Simulation summary

According to r2SCAN+D3(BJ), H4MnO2Cl2 in C2/m (remark: not the ground state) has a mean distance from O to its 2 nearest neighbours of 0.976 Å.
According to DFT-r2SCAN, Mg4La4N4S3O in Cm has a mean distance from O to its 2 nearest neighbours of 2.109 Å and a mean distance from S to its 2 nearest neighbours of 2.414 Å.
At the DFT-r2SCAN level, BaIrSO in P21/m shows a mean distance from O to its 2 nearest neighbours of 2.042 Å and a mean distance from S to its 2 nearest neighbours of 2.323 Å.